Simulation summary

## Al on In's site with added F near the interface of amorphous HfO2 on amorphous In2O3, 3.0 Å into the amorphous In2O3 from interface 1
r²SCAN results
remark: one site in one model; a metastable level in HSE06; the glass itself may hold the carrier; includes a wider rearrangement of the stack; the same calculation in HSE06 missed its lab check
transition level above valence band of amorphous In2O3 (0/-1): 0.17 eV